Simulation summary

| Formula | System | Theory | Remark | Stable charge state across the a-In₂O₃ band gap [e] |
|---|---|---|---|---|
| missing O atom near the interface of amorphous HfO₂ with amorphous In₂O₃ | z = 5.5 Å into a-HfO₂ (z = 0 at interface 2), bonding neighbors: 4 Hf | r2SCAN | one site in one model; shallow levels aren't counted; a lower structure may be missing | 2 |